At the r²SCAN level, tetragonal ZrNb2N in P4/nmm, no. 129 (remark: doubtful: the average over energy may be far from the value at the Fermi level itself, and can even change the other way) shows a density of states within about 0.2 eV of the Fermi level of 0.680 states/eV per atom.
At the r²SCAN level, rhombohedral InAl4N5 in R-3m, no. 166 (-1.6% biaxial strain in the (0001) plane) shows a lattice constant a of 2.894 Å, a lattice constant c of 36.55 Å, a density of 5.500 g/cm³, a mean distance to the nearest neighbour of 2.044 Å, a shortest distance from In to its first shell of neighbours of 2.240 Å and a longest distance from In to its first shell of neighbours of 2.240 Å.
At the r²SCAN level, cubic MgZrCu4 in F-43m, no. 216 shows a density of states within about 0.2 eV of the Fermi level of 0.405 states/eV per atom, a Drude plasma energy (mean over directions) of 2.948 eV and a resistivity times mean free path, ρλ (mean over directions) of 23.21 10⁻¹⁶ Ω m².
According to LDA, rhombohedral AuGeP in R3m, no. 160 has a hole mass (harmonic mean over directions) of 0.260 m_e.